formula; system; method; r(Zn–C) for the bond made in the reaction [Å]; MBO(Zn–C) for the bond formed during the reaction
the reactant complex of the gas-phase ligand exchange In(C2H5)(CH3)2 + Zn(C2H5)2 → In(C2H5)2(CH3) + Zn(C2H5)(CH3); singlet; ωB97X-D3(BJ); 3.02; 0.06
the reactant complex of the gas-phase ligand exchange AlH(C2H5)(CH3) + Zn(C2H5)2 → AlH(C2H5)2 + Zn(C2H5)(CH3); singlet; ωB97X-D3(BJ); 4.03; 0.00